| compound | symmetry | case | functional | remark | surface energy per unit area [J/m2] |
|---|---|---|---|---|---|
| (410) ZrBa6O8 surface | Fm-3m | - | DFT-r2SCAN | - | 0.58 |
| (210) B27 CuY surface | - | - | DFT-r2SCAN | - | 1.19 |
| (10-1) Y4C5 surface | P2/m | - | DFT-r2SCAN | - | 1.18 |
| (01-12) Ni3O8 surface | R-3 | - | DFT-r2SCAN | - | 0.72 |
| (001) SnBa2Te3 surface | Pnma | - | r²SCAN+rVV10 | - | 0.33 |
| (0001) NbLiN2 surface | R-3m | - | DFT-r2SCAN | - | 0.80 |
| (010) ZnCdMg2S4 surface | Pmn2_1 | - | DFT-r2SCAN | - | 0.47 |
| Ba3Pt4As4 | Immm | (017) surface | DFT-r2SCAN | - | 0.47 |
| (10-14) Sn2Ti5N3 surface | R-3m | - | DFT-r2SCAN | - | 1.37 |
| (101) orthorhombic perovskite TaNaO3 surface | Pnma | - | DFT-r2SCAN | - | 1.10 |
| (100) Al2S3 surface | Cc | - | DFT-r2SCAN | may be polar | 0.66 |
| AgSc16Mo7O48 | Fmmm | (100) surface | DFT-r2SCAN | - | 0.86 |
| (20-21) NiAs-type BiNi surface | P6_3/mmc | no spin | DFT-r2SCAN | - | 0.64 |
| (111) NiSr2Ge3 surface | Fmmm | no spin | DFT-PBEsol | - | 0.82 |
| (001) MgCu2SiTe3S surface | Cm | - | r²SCAN+rVV10 | - | 0.46 |
| HgCd4Te5 | I-4 | (130) surface | r²SCAN+rVV10 | - | 0.43 |